Simulation summary

formula  functional  ΔS$_{TS}$ (298 K, 1 bar, singlet, step 1 of 2, vs. separated reactants) [J/(mol K)]  ΔZPE‡ relative to separated reactants (singlet path, step 1 of 2) [kJ/mol]
vapor-phase ligand metathesis of Co(CH$_2$CHCH$_2$)(CO)$_3$ with SiCl$_4$ giving CoCl(CO)$_3$ and SiCl$_3$CH$_2$CHCH$_2$  ωB97X-D3(BJ)  -168.9  0.2